Calculated properties

crystal	space group	case	method	D(E) averaged from about 0.4 eV below to about 0.4 eV above EF [states/eV per atom]
CaLaRh2Sn4	P-1	-	LDA	0.445
Hf3PtCu2Zn3	P31m	neutral C interstitial, 27-atom cell	r2SCAN+D3(BJ)	0.568
rhombohedral VHf₃N₄	R3̄m	-	rev-vdW-DF2	0.432
rhombohedral Hf₇C₃	R3̄m	Nb replacing Hf (site 2 of 4), sublattice concentration 1/28	r2SCAN	0.535
SrRh6SiAs3	P-6m2	neutral As interstitial, 33-atom cell	HSE06	0.331
triclinic Zn₁₁IrLa	P1̄	neutral Zn vacancy (next to 1 Ir, 1 La and 12 Zn), 26-site supercell	r2SCAN	0.359
W3Ru3Pt2	Pmmm	neutral Pt vacancy, 32-atom cell	HSE12	0.429
hexagonal Cu₅Sc	P6/mmm	Zn replacing Cu (6-fold site), sublattice concentration 1/30	r2SCAN+rVV10	0.536